DFT results

- wurtzite AlN (P63mc), Sc on Al's site next to Ti on Al's site, charge 0, spin 1/2, about Cs symmetry, nucleus: Al with 4 N at 1.88 to 1.91 Å, 2.98 Å from the atom with the most spin, mean of 2 alike: r2SCAN on HSE06 geometries (remark: the isotropic part lacks core polarization) isotropic component of the aluminum-27 hyperfine interaction 3.68 MHz, axial part b of the aluminum-27 hyperfine interaction (A∥ = A_iso + 2b) 0.55 MHz
- zinc-blende InP, complex formed by a Mg substitutional on In and P on the In site, charge +1, Cs symmetry, local vibrational mode: the highest of 12 found about its light atoms: PBEsol at r2SCAN's lattice (remark: further local modes may be missing) harmonic wavenumber for a supercell of 64 lattice sites with single-k-point sampling 392 cm-1
- 2H-MoTe2 (P63/mmc), Bi substitutional on Mo: HSE06 hybrid DFT (remark: this method missed its lab check) highest stable charge state 1 e, lowest value of q among the stable charge states -2 e
- reaction 5 TiCpCl3(g) + 31/2 Si2H6(g) → Ti5Si3(s) + 5 cyclo[CH(SiH3)CHCHCHCH](g) + 15/2 SiCl2(g) + 8 H2(g) + 31/2 SiH4(g): ωB97M(2) with measured sublimation enthalpies and rev-vdW-DF2's formation energy of the solid (remark: the same calculation in ωB97M-V missed its lab check) enthalpy of reaction at 298 K 12.10 eV